{"compound": "GdMo2SbO9", "space_group": "C2/c", "method": "r2SCAN meta-GGA", "E_f [eV per atom]": -2.37}
{"compound": "trigonal Cl6 Cs1 Np1 Rb1", "space_group": "P-31c", "method": "r²SCAN+U", "E_f [eV per atom]": -2.22}